Computed values

compound	symmetry	case	functional	result
orthorhombic MoCu2B4	Immm, no. 71	+1.5% uniaxial strain along [010]	DFT-r2SCAN	longest Cu bond length in the first coordination shell 2.330 Å; mean transverse normal strain -0.392 %
Sc3CuO	Cmcm	at 3 GPa	DFT-r2SCAN	longest Cu bond length in the first coordination shell 2.970 Å; volumetric change -2.663 %
La2NiCuSi4	Amm2	+2.4% biaxial strain in the (001) plane	DFT-r2SCAN	longest Cu bond length in the first coordination shell 2.489 Å; out-of-plane strain ε_⊥ for the (001) orientation -1.845 %
HfScCu2Si2	P21/m	-2.4% biaxial strain in the (100) plane	DFT-r2SCAN	longest Cu bond length in the first coordination shell 3.041 Å; out-of-plane strain ε_⊥ for the (100) orientation 1.694 %
monoclinic Pd3Cu7	C2/m, no. 12	-2.4% uniaxial strain along [001]	DFT-r2SCAN	longest Cu bond length in the first coordination shell 2.681 Å; mean transverse normal strain 0.780 %
monoclinic CoCu2Al4	C2/m, no. 12	+1% biaxial strain in the (001) plane	DFT-r2SCAN	longest Cu bond length in the first coordination shell 2.802 Å; out-of-plane strain ε_⊥ for the (001) orientation -1.188 %
monoclinic La2Cu2Au3	C2/m, no. 12	at 1 GPa	DFT-r2SCAN	longest Cu bond length in the first coordination shell 3.473 Å; volumetric change -1.065 %
orthorhombic Hf2Ti2PdCu	Cmmm, no. 65	-1.2% biaxial strain in the (001) plane	DFT-r2SCAN	longest Cu bond length in the first coordination shell 3.058 Å; out-of-plane strain ε_⊥ for the (001) orientation 1.392 %